rVV10 gives CdI2-type VI2 [P-3m1] (+3% uniaxial strain along [1-100]) a net magnetic moment of 1.00 μB per atom.

r2SCAN+D3(BJ) gives CdI2-type VTe₂ a net magnetic moment of 0.42 μB per atom.

rev-vdW-DF2+U gives Cu1 O6 V2 [P1̄] (ε_[001] = -0.5%, uniaxial) a net magnetic moment of 0.11 μB per atom.

r2SCAN+SOC gives Ag1 In1 Mn2 Te4 [I4̄2m] (+1.5% isotropic strain within the (001) plane) a net magnetic moment of 0.00 μB per atom.

HLE17 predicts that Co2 Ga3 Mn1 [P4/mmm] (-2.4% isotropic strain within the (110) plane) has a net magnetic moment of 0.68 μB per atom.

DFT-HSE06 predicts that B4 Mn1 W1 [Immm] has a net magnetic moment of 0.76 μB per atom.

HSEsol gives Ba2 Co2 Zn1 [R3̄m] a net magnetic moment of 0.77 μB per atom.

mBEEF predicts that Au1 Cr1 S2 [R3̄m] (+2% isotropic strain within the (101̄0) plane) has a net magnetic moment of 0.00 μB per atom.